Calculated properties

compound; space group; system; method; remark; E_form [eV]
In8Te3Se4S; Pm; neutral O interstitial, 32-atom cell, from the pure elements; MS1; doubtful: it includes the strain energy of another functional's geometry; -1.61
CdHg₂Te₃; P3m1; neutral cadmium vacancy (site 1 of 2), relative to the pure elements, supercell of 36 atoms; PBEsol; doubtful; 2.09
Y₆Te₃Se₂; C2/m; neutral yttrium vacancy (next to 3 Se and 3 Te), relative to the pure elements, supercell of 33 atoms; r²SCAN; -; 0.98
GeSi₂; P2/m; neutral germanium vacancy (site 2 of 2), 48-atom supercell, Ge-rich conditions; PBEsol; -; 3.35
GaAlSe3; R3c; neutral Ga-on-Al antisite, 30-atom cell, from the pure elements; rVV10; doubtful: it includes the strain energy of another functional's geometry; 1.09
Ca2AuCuP2; P-6m2; neutral Au-on-Ca antisite, 24-atom cell, from the pure elements; HSE06; doubtful: it includes the strain energy of another functional's geometry; 3.50
Mg₂TeO₅; C2/c; neutral magnesium on the tellurium site, relative to the pure elements, supercell of 48 atoms; r2SCAN+D3(BJ); -; 3.43
AgGa₆Sn; P4/mmm; neutral gallium on the silver site, relative to the pure elements, supercell of 32 atoms; PBEsol; doubtful; -0.21
V₇Ru; Im3̄m; neutral vanadium vacancy (next to 8 V), 32-atom supercell, Ru-rich conditions; SevenNet-l3i5 (machine-learned potential); -; 1.99
Sc₃TiN₄; Cmmm; neutral scandium vacancy (site 1 of 2), relative to the pure elements, supercell of 32 atoms; r2SCAN+rVV10; -; 5.03
Fe₅Al₂; R3̄m; neutral iron vacancy (site 2 of 3), 28-atom supercell, Fe-rich conditions; HSE06; doubtful: it includes the strain energy of another functional's geometry; 1.07
Zr3Nb2Ge3; P63/mcm; neutral Ge vacancy, 32-atom cell, from the pure elements; r²SCAN; -; 3.91